Computed values

[PBEsol ΔSCF on r2SCAN+rVV10 geometries] OH-terminated α-cristobalite SiO2(101) bearing 4.9 single Si–OH groups per square nanometer, C atom (in C8H11O2Si; bonded to 3 H and O; one of 2 alike) of the adsorbed product of the step O-H* + SiPh(OMe)3 → O-SiPh(OMe)2* + MeOH, coverage 0.61 × 10¹⁴ cm⁻² (remark: its lab check passed, but had no case like this; the product may have lower forms): core-level C 1s binding energy (from the vacuum level of the adsorbate-free surface, calibrated to one measured line) = 292.10 eV
[r2SCAN ΔSCF on r2SCAN+rVV10 geometries] clean Ru(0001) surface, C atom (bonded to 3 H and N; one of 4 alike) of intact adsorbed SiMe2(NMe2)2, coverage 0.99 × 10¹⁴ cm⁻² (remark: its lab check passed, but had no case like this): core-level C 1s binding energy (from the Fermi level, calibrated to one measured line) = 285.78 eV
[PBEsol ΔSCF on r2SCAN+rVV10 geometries] hydroxylated monoclinic HfO2(-111), with 2.3 terminal OH and 2.3 bridging OH per nm², C atom (bonded to 2 O and C) of intact adsorbed acetic acid, coverage 0.76 per nm² (remark: its lab check passed, but had no case like this; at best metastable, as a reacted form is lower; less sure, as electrons probably drifted into a level that the hole pulls down): core-level C 1s binding energy (from the vacuum level of the adsorbate-free surface, calibrated to one measured line) = 294.14 eV
[PBEsol ΔSCF on r2SCAN+rVV10 geometries] Si(100)-p(2×2) (clean, buckled dimers), C atom (bonded to O and Mo, and to Si of the surface) of intact adsorbed Mo(CO)6, coverage 0.85 × 10¹⁴ cm⁻² (remark: its lab check passed, but had no case like this; at best metastable, as a reacted form is lower; less sure, as electrons probably drifted into a level that the hole pulls down): core-level C 1s binding energy (from the vacuum level of the adsorbate-free surface, calibrated to one measured line) = 290.48 eV